compound, symmetry, theory, average first-shell bond length around the S site [Å]
ordered InGa0.5Al0.5S3, "Cm, #8", GGA-PBEsol, 2.642
dialuminum trisulfide, "C2/m, #12", GGA-PBE, 2.376
NbS5Ta, "Cm, #8", GGA-PBE, 2.347
diantimony trisulfide, "C2/m, #12", r2SCAN+D3(BJ), 2.739